Computed values

At the r2SCAN+rVV10 level, the etch step (*Ge)3GeH + HF(g) → (*Ge)3GeF + H2(g) (HF replacing H) on Ge(111) with a single hydrogen atom chemisorbed on each first-layer germanium atom (simulation box with 1.25 nm² in-plane area) (remark: its k-points omit Γ, so the gap may be too wide) shows a slab LUMO energy vs. vacuum after reaction, with any gas-phase product removed of -3.51 eV. At the PBEsol ΔSCF on r2SCAN geometries level, S on O's site next to S on O's site in α-quartz SiO2 (P3221) (charge 0, atom: S with 2 Si at 2.07 to 2.09 Å, part of the defect) (remark: such values missed their lab check, which had only other elements) shows a S 2p core-level binding energy shift relative to substitutional S on the O site in charge state 0 of -0.10 eV. According to r2SCAN+rVV10//rev-vdW-DF2, CHCOH on Ru(0001) (remark: the same calculation in rev-vdW-DF2 missed its lab check) has a surface binding energy of the adsorbate, E_b (negative if bound) of -3.97 eV and an E_f [CH4(g)/H2O(g)/H2(g) reference] of 2.02 eV. At the HSE06 level, a vacancy–germanium defect pair (v_Al–Ge_Al) in alpha-alumina (R-3c) (charge -1, spin 1/2, about C1 symmetry, nucleus: Al with 6 O at 1.91 to 1.93 Å, part of the defect, 3.75 Å from the atom with the most spin) shows a quadrupole coupling constant C_Q(²⁷Al) of 3.70 MHz, an electric field gradient asymmetry parameter of 0.13 and a spin density integrated over the atom's Voronoi cell of 0.000 electrons. According to LAK on r2SCAN geometries, an In atom (with a share of the trapped electrons; neighbours O at 2.15, 2.19, 2.33 and 2.42 Å; nearest metal Zn at 2.72 Å; 2.77 Å from the defect) at an O vacancy holding one H (charge -1; as H on metal; the missing O was bonded to 2 In and 2 Ga; nearest metals Ga at 2.1 Å, In at 2.4 Å, Ga at 2.4 Å, In at 2.8 Å and In at 3.2 Å) in a-InGaZnO4 model prepared by cooling at 270 K/ps (remark: such values missed their lab check, which had only other elements; a learned potential made the glass; it may ionize in a larger cell; metals trap two of the electrons, and in HSE06 such forms are almost never as stable as charge +1; includes a lasting rearrangement of the glass) has a C_Q (e²qQ/h) of ¹¹⁵In of -235 MHz and a quadrupolar asymmetry parameter η_Q of 0.78. According to PBEsol on HSE06 geometries, a nitrogen–nitrogen defect pair (N_i–N_i) in monoclinic hafnium oxide (charge +1, spin 1/2, about C1 symmetry, nucleus: Hf with 7 O at 2.05 to 2.36 Å and 1 N at 2.31 Å, 3.35 Å from the atom with the most spin) (remark: this charge is never the stable one) has a spin density integrated over the atom's Voronoi cell of 0.015 electrons. At the rev-vdW-DF2 level, the reaction SiF2I* → SiFI* + F* on Si-terminated tetragonal MoSi2(112) (remark: this method missed its lab check; only an estimate, as no saddle converged) shows an energy barrier for the surface reaction from the adsorbed initial state of 0.30 eV. According to ωB97M-V//ωB97X-D3(BJ), the gas-phase reaction MoOCl4 + Si(OOH)(OSiH3)3 → Mo(OOSi(OSiH3)3)(OH)Cl4 (second reactant: a molecular model of a hydroperoxide; surface modeled: silica) (remark: not checked against measurements) has an enthalpy of reaction at 298 K of 36.8 kJ mol⁻¹, a reaction free energy ΔG at 100 °C and 1 bar of 113.9 kJ mol⁻¹, a reaction free energy ΔG at 200 °C and 1 bar of 135.5 kJ mol⁻¹, a reaction free energy ΔG at 300 °C and 1 bar of 157.0 kJ mol⁻¹ and a reaction free energy ΔG at 400 °C and 1 bar of 178.4 kJ mol⁻¹.